Relaxed structures from a DFT study of CH3CHOH adsorbed on Mo(110) precovered with 10.7 O per nm²

They can include metastable forms and reference structures, such as a clean host or a free molecule. Learned potentials proposed many of the starting structures, and made any amorphous part.

A slab (C2H5Mo64O13), relaxed in rev-vdW-DF2 with the first 32 atoms held:
84
Lattice="10.9074 0 0 -3.6358 10.2836 0 0 0 25" pbc="T T F"
Mo 0 0 6
Mo 2.727 0 6
Mo 5.454 0 6
Mo 8.181 0 6
Mo -0.909 2.571 6
Mo 1.818 2.571 6
Mo 4.545 2.571 6
Mo 7.272 2.571 6
Mo -1.818 5.142 6
Mo 0.909 5.142 6
Mo 3.636 5.142 6
Mo 6.363 5.142 6
Mo -2.727 7.713 6
Mo 0 7.713 6
Mo 2.727 7.713 6
Mo 5.454 7.713 6
Mo 0.909 1.285 8.226
Mo 3.636 1.285 8.226
Mo 6.363 1.285 8.226
Mo 9.089 1.285 8.226
Mo 0 3.856 8.226
Mo 2.727 3.856 8.226
Mo 5.454 3.856 8.226
Mo 8.181 3.856 8.226
Mo -0.909 6.427 8.226
Mo 1.818 6.427 8.226
Mo 4.545 6.427 8.226
Mo 7.272 6.427 8.226
Mo -1.818 8.998 8.226
Mo 0.909 8.998 8.226
Mo 3.636 8.998 8.226
Mo 6.363 8.998 8.226
Mo 0.897 5.124 10.423
Mo 2.751 7.705 10.428
Mo 10.003 2.547 10.452
Mo 1.836 2.552 10.457
Mo 4.571 2.559 10.461
Mo 7.275 2.566 10.486
Mo -1.799 5.116 10.492
Mo 3.63 5.146 10.486
Mo 6.382 5.124 10.468
Mo -2.682 7.68 10.478
Mo 0.049 7.672 10.48
Mo 5.474 7.695 10.466
Mo -3.611 10.267 10.479
Mo -0.859 10.252 10.495
Mo 1.853 10.276 10.471
Mo 4.557 10.274 10.465
Mo 2.741 3.793 12.558
Mo 4.612 6.462 12.618
Mo 6.528 8.999 12.634
Mo 0.983 1.184 12.663
Mo 9.158 1.24 12.72
Mo 3.669 1.255 12.743
Mo 6.451 1.254 12.731
Mo 0.072 3.702 12.693
Mo 8.252 3.792 12.724
Mo 5.468 3.855 12.734
Mo -0.786 6.296 12.736
Mo 7.338 6.419 12.742
Mo -1.657 8.88 12.73
Mo 1.117 8.931 12.675
Mo 3.751 8.969 12.696
Mo 1.937 6.385 12.794
O 2.282 0.3 13.888
O 5.026 0.275 13.878
O 7.775 0.258 13.909
O 10.499 0.302 13.875
O 6.787 2.912 13.9
O 9.604 2.852 13.917
O 3.972 2.967 13.876
O 0.632 5.236 13.892
O 5.858 5.535 13.872
O 8.676 5.454 13.894
O -0.275 7.963 13.861
O 7.746 8.055 13.902
O 4.017 7.587 14.534
C 2.795 6.754 14.821
H 2.043 7.452 15.238
H 4.644 7.656 15.292
H 3.901 4.987 15.49
C 3.12 5.681 15.829
H 2.204 5.102 16.02
H 3.435 6.12 16.793

A slab (C2H5Mo64O13), relaxed in rev-vdW-DF2 with the first 32 atoms held:
84
Lattice="10.9074 0 0 -3.6358 10.2836 0 0 0 25" pbc="T T F"
Mo 0 0 6
Mo 2.727 0 6
Mo 5.454 0 6
Mo 8.181 0 6
Mo -0.909 2.571 6
Mo 1.818 2.571 6
Mo 4.545 2.571 6
Mo 7.272 2.571 6
Mo -1.818 5.142 6
Mo 0.909 5.142 6
Mo 3.636 5.142 6
Mo 6.363 5.142 6
Mo -2.727 7.713 6
Mo 0 7.713 6
Mo 2.727 7.713 6
Mo 5.454 7.713 6
Mo 0.909 1.285 8.226
Mo 3.636 1.285 8.226
Mo 6.363 1.285 8.226
Mo 9.089 1.285 8.226
Mo 0 3.856 8.226
Mo 2.727 3.856 8.226
Mo 5.454 3.856 8.226
Mo 8.181 3.856 8.226
Mo -0.909 6.427 8.226
Mo 1.818 6.427 8.226
Mo 4.545 6.427 8.226
Mo 7.272 6.427 8.226
Mo -1.818 8.998 8.226
Mo 0.909 8.998 8.226
Mo 3.636 8.998 8.226
Mo 6.363 8.998 8.226
Mo -1.798 5.123 10.449
Mo 6.385 5.129 10.437
Mo 4.584 2.536 10.476
Mo -0.889 2.555 10.453
Mo 1.834 2.559 10.489
Mo 7.272 2.553 10.49
Mo 0.953 5.131 10.459
Mo 3.686 5.101 10.462
Mo -2.717 7.704 10.47
Mo 0.016 7.685 10.477
Mo 2.763 7.69 10.482
Mo 5.494 7.674 10.484
Mo -3.628 10.281 10.487
Mo -0.902 10.267 10.471
Mo 1.826 10.273 10.459
Mo 4.567 10.275 10.461
Mo 8.258 3.869 12.534
Mo -0.782 6.433 12.645
Mo 3.708 8.883 12.625
Mo 0.98 1.248 12.726
Mo 3.702 1.153 12.705
Mo 9.102 1.278 12.715
Mo 2.81 3.75 12.664
Mo 0.05 3.887 12.726
Mo 2.004 6.305 12.734
Mo 4.674 6.311 12.662
Mo 7.46 6.404 12.706
Mo 1.004 8.914 12.702
Mo -1.738 8.965 12.729
Mo 6.426 9.022 12.743
Mo 6.502 1.169 12.802
Mo 5.498 3.782 12.772
O 9.485 3.023 13.836
O 5.009 7.972 13.823
O 5.002 0.219 13.915
O 2.272 0.315 13.927
O 10.402 0.373 13.925
O 4.11 2.849 13.901
O 1.39 2.944 13.873
O 6.046 5.395 13.864
O 0.529 5.504 13.878
O -0.413 8 13.883
O 2.352 7.965 13.867
O 7.764 8.017 13.901
C 7.529 1.097 14.834
O 6.522 2.163 14.829
H 8.477 1.608 15.051
H 5.673 1.824 15.205
H 2.713 9.748 15.691
H 4.482 9.579 15.803
C 7.285 0.013 15.851
H 7.286 0.448 16.866

A slab (C2H5Mo64O13), relaxed in rev-vdW-DF2 with the first 32 atoms held:
84
Lattice="10.9074 0 0 -3.6358 10.2836 0 0 0 25" pbc="T T F"
Mo 0 0 6
Mo 2.727 0 6
Mo 5.454 0 6
Mo 8.181 0 6
Mo -0.909 2.571 6
Mo 1.818 2.571 6
Mo 4.545 2.571 6
Mo 7.272 2.571 6
Mo -1.818 5.142 6
Mo 0.909 5.142 6
Mo 3.636 5.142 6
Mo 6.363 5.142 6
Mo -2.727 7.713 6
Mo 0 7.713 6
Mo 2.727 7.713 6
Mo 5.454 7.713 6
Mo 0.909 1.285 8.226
Mo 3.636 1.285 8.226
Mo 6.363 1.285 8.226
Mo 9.089 1.285 8.226
Mo 0 3.856 8.226
Mo 2.727 3.856 8.226
Mo 5.454 3.856 8.226
Mo 8.181 3.856 8.226
Mo -0.909 6.427 8.226
Mo 1.818 6.427 8.226
Mo 4.545 6.427 8.226
Mo 7.272 6.427 8.226
Mo -1.818 8.998 8.226
Mo 0.909 8.998 8.226
Mo 3.636 8.998 8.226
Mo 6.363 8.998 8.226
Mo 6.372 5.14 10.417
Mo -2.72 7.734 10.435
Mo 5.509 7.683 10.432
Mo 0.008 0.028 10.454
Mo 4.557 2.513 10.467
Mo -0.905 2.576 10.469
Mo 1.813 2.567 10.47
Mo 7.264 2.563 10.508
Mo 0.932 5.13 10.473
Mo 3.666 5.095 10.472
Mo 9.078 5.141 10.472
Mo 0.013 7.678 10.481
Mo 2.793 7.67 10.499
Mo 1.854 10.235 10.482
Mo -0.894 10.266 10.472
Mo 4.584 10.276 10.485
Mo 8.137 3.999 12.619
Mo 7.292 6.643 12.646
Mo 3.853 8.762 12.621
Mo 3.73 1.148 12.719
Mo 1.011 1.325 12.716
Mo 9.104 1.369 12.708
Mo 5.437 3.529 12.706
Mo 2.769 3.712 12.742
Mo 0.014 3.931 12.729
Mo 4.645 6.028 12.691
Mo 1.944 6.318 12.739
Mo -0.862 6.517 12.663
Mo 1.068 8.901 12.715
Mo -1.712 9.054 12.651
Mo 6.524 9.183 12.69
Mo 6.525 1.062 12.829
O 6.59 4.976 13.643
O 5.522 7.661 13.64
O 9.403 3.106 13.838
O 5.027 0.184 13.946
O 2.27 0.328 13.917
O 10.445 0.455 13.919
O 1.308 2.954 13.937
O 3.218 5.345 13.946
O 0.41 5.572 13.89
O 2.448 7.984 13.867
O -0.433 8.096 13.863
O 4.089 2.767 13.967
C 7.544 1.015 14.833
O 6.551 2.082 14.874
H 8.505 1.516 15.026
H 5.701 1.727 15.228
H 4.518 9.463 15.737
H 2.751 9.669 15.726
C 3.704 10.198 15.844
H 7.407 0.327 16.866

A slab (C2H5Mo64O13), relaxed in rev-vdW-DF2 with the first 32 atoms held:
84
Lattice="10.9074 0 0 -3.6358 10.2836 0 0 0 25" pbc="T T F"
Mo 0 0 6
Mo 2.727 0 6
Mo 5.454 0 6
Mo 8.181 0 6
Mo -0.909 2.571 6
Mo 1.818 2.571 6
Mo 4.545 2.571 6
Mo 7.272 2.571 6
Mo -1.818 5.142 6
Mo 0.909 5.142 6
Mo 3.636 5.142 6
Mo 6.363 5.142 6
Mo -2.727 7.713 6
Mo 0 7.713 6
Mo 2.727 7.713 6
Mo 5.454 7.713 6
Mo 0.909 1.285 8.226
Mo 3.636 1.285 8.226
Mo 6.363 1.285 8.226
Mo 9.089 1.285 8.226
Mo 0 3.856 8.226
Mo 2.727 3.856 8.226
Mo 5.454 3.856 8.226
Mo 8.181 3.856 8.226
Mo -0.909 6.427 8.226
Mo 1.818 6.427 8.226
Mo 4.545 6.427 8.226
Mo 7.272 6.427 8.226
Mo -1.818 8.998 8.226
Mo 0.909 8.998 8.226
Mo 3.636 8.998 8.226
Mo 6.363 8.998 8.226
Mo 6.375 5.13 10.436
Mo -2.718 7.719 10.447
Mo 0.019 7.691 10.445
Mo -0.884 2.55 10.466
Mo 4.574 2.544 10.479
Mo 7.278 2.542 10.478
Mo 1.827 2.564 10.483
Mo -1.805 5.132 10.463
Mo 0.947 5.125 10.457
Mo 3.668 5.112 10.494
Mo 2.773 7.684 10.482
Mo 5.5 7.676 10.483
Mo -3.612 10.271 10.495
Mo -0.899 10.276 10.454
Mo 1.829 10.269 10.472
Mo 4.58 10.262 10.473
Mo 8.247 3.847 12.542
Mo -0.835 6.417 12.559
Mo 3.738 8.875 12.629
Mo 1.003 8.961 12.632
Mo 3.727 1.214 12.709
Mo 1.028 1.261 12.722
Mo 9.135 1.264 12.711
Mo 5.554 3.731 12.724
Mo 2.812 3.785 12.741
Mo 0.048 3.866 12.728
Mo 4.66 6.268 12.732
Mo 1.868 6.395 12.735
Mo 7.384 6.371 12.711
Mo -1.678 8.949 12.706
Mo 6.541 1.174 12.815
Mo 6.448 8.993 12.753
O 9.476 3.002 13.841
O 5.033 7.992 13.847
O 5.008 0.223 13.892
O 2.325 0.278 13.906
O 10.454 0.346 13.901
O 4.165 2.845 13.921
O 1.355 2.925 13.908
O 6.088 5.319 13.894
O 3.201 5.449 13.907
O 0.364 5.56 13.878
O 7.897 7.942 13.879
O 2.287 8.051 13.854
C 7.551 1.034 14.853
O 6.569 2.11 14.872
H 8.513 1.521 15.065
H 5.71 1.777 15.227
H 2.707 9.7 15.698
H 4.47 9.484 15.796
C 3.658 10.223 15.857
H 7.311 0.366 16.875

A slab (C2H5Mo64O13), relaxed in rev-vdW-DF2 with the first 32 atoms held:
84
Lattice="10.9074 0 0 -3.6358 10.2836 0 0 0 25" pbc="T T F"
Mo 0 0 6
Mo 2.727 0 6
Mo 5.454 0 6
Mo 8.181 0 6
Mo -0.909 2.571 6
Mo 1.818 2.571 6
Mo 4.545 2.571 6
Mo 7.272 2.571 6
Mo -1.818 5.142 6
Mo 0.909 5.142 6
Mo 3.636 5.142 6
Mo 6.363 5.142 6
Mo -2.727 7.713 6
Mo 0 7.713 6
Mo 2.727 7.713 6
Mo 5.454 7.713 6
Mo 0.909 1.285 8.226
Mo 3.636 1.285 8.226
Mo 6.363 1.285 8.226
Mo 9.089 1.285 8.226
Mo 0 3.856 8.226
Mo 2.727 3.856 8.226
Mo 5.454 3.856 8.226
Mo 8.181 3.856 8.226
Mo -0.909 6.427 8.226
Mo 1.818 6.427 8.226
Mo 4.545 6.427 8.226
Mo 7.272 6.427 8.226
Mo -1.818 8.998 8.226
Mo 0.909 8.998 8.226
Mo 3.636 8.998 8.226
Mo 6.363 8.998 8.226
Mo -0.01 7.703 10.425
Mo 8.15 7.704 10.446
Mo -0.865 10.246 10.443
Mo -0.85 2.548 10.486
Mo 1.885 2.542 10.491
Mo 4.593 2.564 10.473
Mo 7.306 2.576 10.459
Mo -1.814 5.135 10.47
Mo 0.93 5.134 10.484
Mo 3.65 5.143 10.481
Mo 6.353 5.154 10.476
Mo 2.728 7.723 10.461
Mo 5.452 7.708 10.47
Mo -3.579 10.256 10.469
Mo 1.842 10.267 10.455
Mo 4.573 10.261 10.492
Mo 9.278 1.29 12.643
Mo -0.957 6.308 12.637
Mo 1.711 6.354 12.644
Mo 3.538 8.989 12.607
Mo 1.206 1.179 12.716
Mo 3.939 1.314 12.681
Mo 6.655 1.372 12.737
Mo 0.107 3.744 12.732
Mo 2.829 3.761 12.742
Mo 8.295 3.842 12.72
Mo 5.563 3.853 12.726
Mo 4.46 6.428 12.744
Mo 7.198 6.385 12.749
Mo -1.861 8.759 12.67
Mo 0.748 8.912 12.662
Mo 6.27 8.971 12.821
O 2.074 10.117 13.695
O -0.83 10.21 13.702
O 10.602 0.385 13.835
O 1.44 2.811 13.919
O 4.18 2.865 13.935
O 6.892 2.91 13.943
O 9.585 2.863 13.903
O 0.368 5.447 13.871
O 3.035 5.454 13.869
O 5.778 5.493 13.946
O 8.587 5.482 13.904
O 7.73 8.016 13.921
O 4.044 7.916 14.489
C 5.323 8.599 14.852
H 3.456 7.657 15.238
H 5.951 7.823 15.314
H 8.03 0.216 15.398
C 5.05 9.72 15.818
H 6.003 10.199 16.083
H 4.591 9.344 16.751

A slab (Mo64O12), relaxed in rev-vdW-DF2 with the first 32 atoms held:
76
Lattice="10.9074 0 0 -3.6358 10.2836 0 0 0 25" pbc="T T F"
Mo 0 0 6
Mo 2.727 0 6
Mo 5.454 0 6
Mo 8.181 0 6
Mo -0.909 2.571 6
Mo 1.818 2.571 6
Mo 4.545 2.571 6
Mo 7.272 2.571 6
Mo -1.818 5.142 6
Mo 0.909 5.142 6
Mo 3.636 5.142 6
Mo 6.363 5.142 6
Mo -2.727 7.713 6
Mo 0 7.713 6
Mo 2.727 7.713 6
Mo 5.454 7.713 6
Mo 0.909 1.285 8.226
Mo 3.636 1.285 8.226
Mo 6.363 1.285 8.226
Mo 9.089 1.285 8.226
Mo 0 3.856 8.226
Mo 2.727 3.856 8.226
Mo 5.454 3.856 8.226
Mo 8.181 3.856 8.226
Mo -0.909 6.427 8.226
Mo 1.818 6.427 8.226
Mo 4.545 6.427 8.226
Mo 7.272 6.427 8.226
Mo -1.818 8.998 8.226
Mo 0.909 8.998 8.226
Mo 3.636 8.998 8.226
Mo 6.363 8.998 8.226
Mo 7.293 2.546 10.449
Mo 6.372 5.128 10.435
Mo -2.718 7.715 10.447
Mo -0.881 2.541 10.484
Mo 1.829 2.563 10.491
Mo 4.565 2.554 10.464
Mo -1.802 5.132 10.469
Mo 0.936 5.12 10.472
Mo 3.659 5.12 10.493
Mo 0.023 7.702 10.457
Mo 2.769 7.684 10.489
Mo 5.502 7.678 10.49
Mo 4.597 10.246 10.455
Mo -3.601 10.263 10.496
Mo -0.894 10.281 10.458
Mo 1.843 10.277 10.479
Mo 8.219 3.814 12.568
Mo -0.844 6.414 12.571
Mo 6.472 1.139 12.655
Mo 3.718 1.234 12.723
Mo 1.031 1.27 12.73
Mo 9.119 1.262 12.689
Mo 5.567 3.72 12.688
Mo 2.81 3.791 12.738
Mo 4.648 6.269 12.732
Mo 1.858 6.401 12.749
Mo 7.377 6.369 12.712
Mo 3.751 8.889 12.655
Mo -1.685 8.956 12.71
Mo 1.003 8.963 12.66
Mo 0.025 3.862 12.752
Mo 6.428 8.998 12.779
O 2.341 0.27 13.91
O 5.119 0.291 13.858
O 10.44 0.356 13.886
O 4.187 2.846 13.898
O 1.35 2.928 13.915
O 9.441 2.934 13.851
O 6.089 5.302 13.875
O 3.197 5.45 13.907
O 0.357 5.561 13.89
O 7.906 7.931 13.874
O 5.036 7.984 13.862
O 2.293 8.061 13.867
